| crystal | case | theory | remark | result |
|---|---|---|---|---|
| HCl-mediated Al–N bond scission in the AlN model cluster Al(OH)2(H2O)-NHAl(OH)2(H2O) in water | via initial addition of the incoming ligand to the metal, 1 M etchant as a preformed complex, 3 added explicit waters | DLPNO-CCSD(T)/CBS//B3LYP-D4 plus ωB97M-V/SMD solvation | this method missed its lab check; the metal has fewer neighbors than in many solids, so may react far more easily than its film; the metal may hold too few waters; ωB97M-V's barriers on metals are below measured ones; forms with a further bridge, which can be much lower, were left out | effective activation Gibbs energy at 25 °C (maximum rise above the lowest preceding minimum, reactants included) 52.8 kJ mol⁻¹; decadic logarithm of the Eyring–Polanyi rate per bond in s⁻¹ at 25 °C with the pre-formed etchant complex at 1 mol dm⁻³ 3.5 |
| HF2⁻-induced splitting of Ti(OH)3-OTi(OH)3 (TiO2 model cluster) at its Ti–O bond under aqueous conditions | extra explicit waters: 3, etchant: 1 M, path: new group binds to the metal first | PBE0-D3(BJ)/SMD//B3LYP-D4 | this method missed its lab check; the metal has fewer neighbors than in many solids, so may react far more easily than its film; the metal may hold too few waters; ωB97M-V's barriers on metals are below measured ones; forms with a further bridge, which can be much lower, were left out | effective activation Gibbs energy at 25 °C (maximum rise above the lowest preceding minimum, reactants included) 43.8 kJ mol⁻¹; log10 k (Eyring, per bond, k in s⁻¹, 25 °C, 1 M etchant) 5.1 |
| HF2⁻-induced splitting of SiH3-GeH3 (SiGe model cluster) at its Si–Ge bond under aqueous conditions | 3 additional explicit H₂O, etchant at 1 mol L⁻¹, associative reaction path | r²SCAN-D4/SMD//B3LYP-D4 | this method missed its lab check; ωB97M-V's barriers for Ge and SiGe are far above those from measured etch rates | effective activation Gibbs energy at 25 °C (maximum rise above the lowest preceding minimum, reactants included) 73.3 kJ mol⁻¹; log10 k (Eyring, per bond, k in s⁻¹, 25 °C, 1 M etchant) -0.1 |
| the aqueous oxidation of the Si-C bond of Si(OH)3-CH3 (a cluster model of a low-k organosilicate) by H2O2 with F⁻ | 3 further explicit waters, etchant at 1 mol/L, its parts already together, multistep oxidation | r²SCAN-D4/SMD//B3LYP-D4 | this method missed its lab check | effective activation Gibbs energy at 25 °C (maximum rise above the lowest preceding minimum, reactants included) 105.7 kJ mol⁻¹; decadic logarithm of the Eyring–Polanyi rate per bond in s⁻¹ at 25 °C with the pre-formed etchant complex at 1 mol dm⁻³ -5.7 |
| Ge–H bond-breaking reaction of SiGe with HF in aqueous media (cluster model: GeH2(SiH3)–H) | direct mechanism with no adduct intermediate, 3 additional explicit waters, etchant concentration 1 mol/L | r²SCAN-D4/SMD//B3LYP-D4 | this method missed its lab check; ωB97M-V's barriers for Ge and SiGe are far above those from measured etch rates | effective activation Gibbs energy at 25 °C (maximum rise above the lowest preceding minimum, reactants included) 130.1 kJ mol⁻¹; log10 k (Eyring, per bond, k in s⁻¹, 25 °C, 1 M etchant) -10.0 |
| OH⁻-induced splitting of Si(OH)2F-OSi(OH)3 (SiO2 model cluster) at its Si–O bond under aqueous conditions | 1 further explicit water, etchant at 1 mol/L, associative path | ωB97M-V/SMD//B3LYP-D4 | this method missed its lab check; with so few waters the separated reactants lie too high, so the etchant seems too reactive | effective activation Gibbs energy at 25 °C (maximum rise above the lowest preceding minimum, reactants included) 39.4 kJ mol⁻¹; log10 k (Eyring, per bond, k in s⁻¹, 25 °C, 1 M etchant) 5.9 |
| F⁻-induced Ge–Si bond scission in the SiGe model cluster Ge(SiH3)F2-SiH3 in water | explicit solvation by 3 further H2O, 1 mol dm⁻³ etchant, associative mechanism as an alternative to the lowest route found | LC-ωPBE-D3(BJ)/SMD//B3LYP-D4 | this method missed its lab check; rough, as a constrained structure stands in for a saddle; ωB97M-V's barriers for Ge and SiGe are far above those from measured etch rates | effective activation Gibbs energy at 25 °C (maximum rise above the lowest preceding minimum, reactants included) 157.1 kJ mol⁻¹ |
| reaction in which peracetic acid oxidizes the Ge–Si bond of the SiGe model cluster Ge(OH)3–SiH3 in water | 3 additional explicit water molecules, 1 M etchant, stepwise oxidation | LC-ωPBE-D3(BJ)/SMD//B3LYP-D4 | this method missed its lab check; ωB97M-V's barriers for Ge and SiGe are far above those from measured etch rates | effective activation Gibbs energy at 25 °C (maximum rise above the lowest preceding minimum, reactants included) 85.4 kJ mol⁻¹; log10 k (Eyring, per bond, k in s⁻¹, 25 °C, 1 M etchant) -2.2 |
| Ge–Si bond-breaking reaction of the SiGe model cluster Ge(SiH3)(OH)2-SiH3 with HF and AcOH in water | extra explicit H2O: 3, etchant: 1 mol/L, preassociated, mechanism: associative | ωB97M-V/SMD//B3LYP-D4 | this method missed its lab check; ωB97M-V's barriers for Ge and SiGe are far above those from measured etch rates | effective activation Gibbs energy at 25 °C (maximum rise above the lowest preceding minimum, reactants included) 140.1 kJ mol⁻¹; decadic logarithm of the Eyring–Polanyi rate per bond in s⁻¹ at 25 °C with the pre-formed etchant complex at 1 mol dm⁻³ -11.8 |
| wet-etch step in which aqueous H2O2 breaks the Y-O bond of the Y2O3 cluster model YF2(H2O)-OY(OH)2(H2O) while keeping its own O-O bond | 1 M etchant, 3 extra explicit solvent waters, competing path to the lowest found, bond from metal to incoming group forms first | ωB97M-V/SMD//B3LYP-D4 | this method missed its lab check; the metal has fewer neighbors than in many solids, so may react far more easily than its film; the metal may hold too few waters; ωB97M-V's barriers on metals are below measured ones; forms with a further bridge, which can be much lower, were left out | effective activation Gibbs energy at 25 °C (maximum rise above the lowest preceding minimum, reactants included) 43.2 kJ mol⁻¹ |
| the aqueous oxidation of the Ge-Si bond of GeHF2-SiH3 (a cluster model of SiGe) by peracetic acid | 3 further explicit waters, etchant at 1 mol/L, an alternative to the lowest path found, multistep oxidation | ωB97M-V/C-PCM//B3LYP-D4 | this method missed its lab check; ωB97M-V's barriers for Ge and SiGe are far above those from measured etch rates | effective activation Gibbs energy at 25 °C (maximum rise above the lowest preceding minimum, reactants included) 93.9 kJ mol⁻¹ |
| aqueous cleavage of the Si-O bond of Si(OH)3-OH by HF with HCl | extra explicit H2O: 3, etchant: 1 mol/L, preassociated, mechanism: associative | LC-ωPBE-D3(BJ)/SMD//B3LYP-D4 | this method missed its lab check | effective activation Gibbs energy at 25 °C (maximum rise above the lowest preceding minimum, reactants included) 61.0 kJ mol⁻¹; decadic logarithm of the Eyring–Polanyi rate per bond in s⁻¹ at 25 °C with the pre-formed etchant complex at 1 mol dm⁻³ 2.1 |
| aqueous cleavage of the Si-N bond of Si(OH)3-NH2 (a cluster model of silicon nitride) by water (helped by acetic acid) | 3 additional explicit H₂O, etchant at 1 mol L⁻¹, associative reaction path | ωB97M-V/C-PCM//B3LYP-D4 | this method missed its lab check; ωB97M-V's Si-N barriers are far below those from measured etch rates | effective activation Gibbs energy at 25 °C (maximum rise above the lowest preceding minimum, reactants included) 24.8 kJ mol⁻¹; log10 k (Eyring, per bond, k in s⁻¹, 25 °C, 1 M etchant) 8.4 |
| wet chemical oxidation of the Ga-P bond in GaP (cluster model GaCl2(H2O)-PH2) by aqueous H2O2 | 3 additional explicit water molecules, 1 M etchant, stepwise oxidation | PBE0-D3(BJ)/SMD//B3LYP-D4 | this method missed its lab check; B3LYP-D4 and ωB97M-V disagree, so the saddle may be misplaced; the metal has fewer neighbors than in many solids, so may react far more easily than its film; the metal may hold too few waters; ωB97M-V's barriers on metals are below measured ones | effective activation Gibbs energy at 25 °C (maximum rise above the lowest preceding minimum, reactants included) 80.1 kJ mol⁻¹; log10 k (Eyring, per bond, k in s⁻¹, 25 °C, 1 M etchant) -1.2 |
| aqueous-phase hydrolysis of the Ge-Si linkage by water in the GeH(SiH3)(OH)-SiH3 cluster representing SiGe | 3 further explicit waters, in pure water, a second alternative to the lowest path found, direct path with no adduct | DLPNO-CCSD(T)/CBS//B3LYP-D4 plus ωB97M-V/SMD solvation | this method missed its lab check; ωB97M-V's barriers for Ge and SiGe are far above those from measured etch rates | effective activation Gibbs energy at 25 °C (maximum rise above the lowest preceding minimum, reactants included) 185.9 kJ mol⁻¹ |
| the aqueous oxidation of the Ge-Si bond of GeH2(SiH3)-SiH3 (a cluster model of SiGe) by ClO⁻ | 3 further explicit waters, etchant at 1 mol/L, an alternative to the lowest path found, multistep oxidation | LC-ωPBE-D3(BJ)/SMD//B3LYP-D4 | this method missed its lab check; ωB97M-V's barriers for Ge and SiGe are far above those from measured etch rates | effective activation Gibbs energy at 25 °C (maximum rise above the lowest preceding minimum, reactants included) 81.7 kJ mol⁻¹ |